Measurements on C (diamond, Fd-3m) find a smallest direct gap of 7.02 eV (single crystal, 295 K, reflectance). At the r2SCAN level, M-carbon (C) shows a calculated minimum direct energy gap of 4.591 eV.
At the HSE06 level, AlAgIBr3 [P1] shows a calculated minimum direct energy gap of 4.531 eV and a harmonic average of the effective mass of holes over crystal directions of 1.673 m_e.
According to LC-ωPBE, COSe [R3m] has a calculated minimum direct energy gap of 10.79 eV.
According to GW (G0W0@r²SCAN), C6H9FO4 [P212121] (at p = 6 GPa) has a calculated minimum direct energy gap of 7.558 eV.